| formula | space group | functional | remark | result |
|---|---|---|---|---|
| SnGeSe2 | Cm | PET-OMat-S (machine-learned potential) | doubtful: it includes the strain energy of another functional's geometry | mixing enthalpy with respect to I4/m GeSe and I4/m SnSe 7.514 meV/atom |
| Ca4SiGeO8 | F222 | BLYP+D3(BJ) | - | calculated VBM–CBM gap 3.91 eV |
| Y2Ti2GeSi | P4mm | SOGGA11 | - | formation enthalpy -0.81 eV per atom |
| Cu$_{2}$Ta | #139 | TPSS | - | D(E) averaged from about 0.2 eV below to about 0.2 eV above E$_{F}$ 0.802 states/eV per atom; average Fermi velocity 5.345 10⁵ m/s |
| thallium bismuth diselenide (TlBiSe$_{2}$) | #160 | PET-OMat-S (machine-learned potential) | - | mean atomic volume 31.1 Å³ per atom |
| K2PCl5 | I4mm | DFT (r2SCAN) | - | static dielectric constant κ 9.8 |
| AuPtCa$_{2}$ | #225 | DFT (PBEsol) | - | bulk modulus B 68 GPa |
| AlCuIrZr | #216 | HSE12s | without LO-TO splitting | highest phonon wavenumber at q = 0 (without LO–TO splitting) 266 cm-1 |